[AMSET without the carriers' screening of phonons (r2SCAN's bands fitted to HSE06's, with spin-orbit coupling)] magnesium ditelluride (MgTe2) (Pnnm), temperature: 900, bands: hse06, carriers: electrons, doping: 19: POP share of the total electron scattering rate at 900 K (pure crystal) = 84 %, 1/τ_POP (electrons, pure crystal, 900 K) = 197.2 per ps, electrical conductivity at an electron concentration of 10¹⁹ cm⁻³ and 900 K (AMSET) = 20 S/cm, thermoelectric power from AMSET for 10¹⁹ electrons/cm³ at 900 K = -490 uV/K
[AMSET without the carriers' screening of phonons (r2SCAN's bands fitted to HSE06's, with spin-orbit coupling)] AgZn2InTe4 (I-42m), temperature: 900, bands: hse06, carriers: electrons, doping: 19: POP share of the total electron scattering rate at 900 K (pure crystal) = 91 %, 1/τ_POP (electrons, pure crystal, 900 K) = 61.6 per ps, electrical conductivity at an electron concentration of 10¹⁹ cm⁻³ and 900 K (AMSET) = 199 S/cm, thermoelectric power from AMSET for 10¹⁹ electrons/cm³ at 900 K = -176 uV/K